## InP in F-43m, In knock-on, struck atom coordinated to 4 P, 144 atoms per cell, 0 K, momentum transfer along [0.27 -0.77 1], 48° off the direction to a bonded atom, In lying 4.0 Å downrange at a lateral offset of 1.0 Å
r²SCAN molecular dynamics results
remark: not checked against measurements; from the kinematics of one head-on collision with a free atom
minimum incident Xe ion energy to transfer the threshold displacement energy (any surviving defect): 15.1 eV
minimum incident electron energy to transfer the threshold displacement energy (any surviving defect): 520 keV